At the PBEsol level, the (10-10) surface of wurtzite CdTe (P63mc) (12.1 Å film) shows an EA of 4.17 eV. Experimentally, CdTe (cubic, F-43m) has an electron affinity of 4.4 eV.
According to optB88-vdW, the neutral V$_{\mathrm{N}}$ defect in InBNSb (R3m, no. 160) (vs. pure elements, 28 atoms/cell) (remark: doubtful: it includes the strain energy of another functional's geometry) has an E$_{form}$ of 1.33 eV.
At the LDA level, a two-dimensional crystal of Bi$_{2}$InSbS$_{2}$Te$_{4}$ (Pm, no. 6) (number of layers: 2) (remark: doubtful) shows an ionisation energy of 5.11 eV.
According to PET-OMAD-S (machine-learned potential), the Sn$_{\mathrm{Ga}}$ defect in GaP (R3m, no. 160) (+1.6% (111) epitaxial strain, dopant fraction 1/16) has a ΔE$_{sub}$ of 0.63 eV.
According to vdW-DF-cx, the neutral V$_{\mathrm{Mo}}$ defect (site 1 of 2) in TaMo$_{3}$S$_{8}$ (P$\bar{6}$m2, no. 187) (supercell size: 36 atoms) has an electronic DOS in a window of about ±0.4 eV centered on the Fermi energy of 0.402 states/eV per atom.
At the PBEsol level, AlBiO$_{3}$ (R$\bar{3}$, no. 148) shows an E$_{f}$ of -2.12 eV atom⁻¹.
According to PBEsol, the Al$_{\mathrm{Cd}}$ defect (next to 1 S and 3 Te) in Cd$_{2}$STe (P3m1, no. 156) (12.5% Al doping) has a theoretical largest gap near E$_{F}$ of 0.354 eV and a theoretical gap between the highest occupied and lowest unoccupied levels of 0.000 eV.
At the PBE level, ZrHf$_{5}$C$_{5}$N (Cm, no. 8) shows an average distance d$_{avg}$ from N to the 6 nearest atoms of 2.330 Å and an average distance d$_{avg}$ from C to the 6 nearest atoms of 2.319 Å.
At the PBEsol level, the (101) FeO surface (P4$_{2}$/mmc, no. 131) (d$_{slab}$ = 9.9 Å) (remark: not the ground state) shows a magnetic moment of 1.50 μB per atom.
At the LDA level, the Sb$_{\mathrm{Ge}}$ defect (next to 3 C) in Ge$_{3}$C (R3m, no. 160) (1 out of 21) shows a ΔE$_{sub}$ of 0.58 eV.
According to LDA, the neutral V$_{\mathrm{P}}$ defect in a sheet of AsPTe$_{3}$ (supercell size: 30 atoms) has an E$_{vac}$ − E$_{F}$ of 4.89 eV.
According to LAK, the neutral V$_{\mathrm{Ge}}$ defect (site 3 of 4) in Ge$_{7}$Si$_{3}$ (Cm, no. 8) (30-site supercell, μ_Ge at the Ge-rich limit) (remark: doubtful: it includes the strain energy of another functional's geometry) has an E$_{form}$ of 3.42 eV.
At the r2SCAN level, the (010) TiMoGe$_{2}$ surface (P$\bar{6}$m2, no. 187) (d$_{slab}$ = 4.5 Å) (remark: doubtful: it includes the strain energy of another functional's geometry) shows a surface energy of 1.65 J m-2.
At the PW91 level, the (100) surface of HfO2 (P42/nmc) (10.8 Å film) shows a theoretical E$_{g}$ of 3.73 eV. Measurements on bulk HfO2 (phase not stated) find a band gap of 5.65 eV (300 K).
According to r2SCAN+rVV10, the (110) rocksalt AgCl surface (d$_{slab}$ = 15.4 Å) (remark: doubtful: it includes the strain energy of another functional's geometry) has a surface energy of 0.55 J m-2.
According to PBEsol+D3(BJ), the (001) InGaAlN$_{3}$ surface (P2$_{1}$, no. 4) (d$_{slab}$ = 9.8 Å) (remark: doubtful: it includes the strain energy of another functional's geometry) has a surface energy of 2.49 J m-2.